Ca2PdAuN (P4/mmm) | r²SCAN | abs. cross section per particle volume (small sphere in water, 400–700 nm) 24 μm²/μm³ | abs. cross section per particle volume (small sphere in water, 700–1350 nm) 4.4 μm²/μm³
SrMgPt2Ga2 (P-3m1) | r²SCAN | NN Pt–Ga separation 2.53 Å | NN Mg–Pt separation 2.86 Å | NN Sr–Ga separation 3.40 Å